Computed values

| Crystal | Symmetry | System | Theory | Remark | Result |
|---|---|---|---|---|---|
| Br2CuLi4N | Immm, no. 71 | - | HISS+SOC | doubtful | m_h* (harmonic average over directions) 1.181 mₑ |
| Ag3Al2O6Sc | C2/m, no. 12 | - | WC | doubtful | m_h* (harmonic average over directions) 2.482 mₑ |
| C2InSbV4 | P-6m2, no. 187 | (11-20) facet, thickness t = 7.7 Å | PBEsol | - | E_vac − E_F 4.13 eV |
| CuO2Sm | R-3m, no. 166 | - | HSE12s | - | maximum site-projected spin moment 5.002 Bohr magnetons |
| TaVO5 | P4/n | (100) surface, 3.4 Å film | WC | doubtful: the cell's symmetry or starting geometry may have kept it from a lower structure | E_vac − E_VBM 6.56 eV |
| SrSeO4 (strontium selenate) | P21/c, no. 14 | (001) facet, thickness t = 6.9 Å | HSE12s | - | calculated bandgap energy 6.31 eV |
| S5SeSn2Zr | Cm, no. 8 | - | r2SCAN+D3(BJ) | doubtful | m_h* (harmonic average over directions) 0.415 mₑ |
| Ba2AuSb | Fm-3m | (110) surface, 8.6 Å film | PBEsol | - | surface energy γ 0.51 J m⁻² |
| ScZn5Zr4 | P4/mmm, no. 123 | neutral Zn on the Zr site (site 2 of 2), supercell size: 40 atoms, reference: pure elements | r2SCAN | - | defect formation energy 0.73 eV |
| ScAg3As2O7N | Cm | far pair | evGW0@r2SCAN | doubtful | calculated largest eigenvalue gap in the neighborhood of the Fermi level 1.555 eV; calculated electronic gap between occupied and empty levels 1.555 eV |
| CaMgNi2In4 | Amm2 | Ba substituting for Ca, 1 in 4 | r2SCAN | - | density of states within about 0.4 eV of the Fermi energy 0.400 states/eV per atom |
| CoFe14Si | Cmmm, no. 65 | neutral missing Fe atom (site 3 of 6), supercell size: 32 atoms, reference: pure elements | PBEsol | - | defect formation energy 2.51 eV |
| SrCoNi2 | R-3m | (11-20) surface, 4.0 Å film | LDA | - | magnetic moment per atom 0.67 μB/atom |
| Br3InMg | Pnma, no. 62 | (010) facet, thickness t = 5.9 Å | PBEsol | - | calculated lowest direct bandgap 3.240 eV |
| HfS2Se2Zr | P21/m, no. 11 | sheet, 4-layer-thick film | PET-OMat-S+D3(BJ) (machine-learned potential) | - | cleavage energy E_cl 0.43 J m⁻² |
| WC-type zirconium monotelluride | - | Pb-on-Zr substitution, 1 of 18 replaced | r2SCAN+SOC | doubtful: it includes the strain energy of another functional's geometry | energy of substitution 3.25 eV |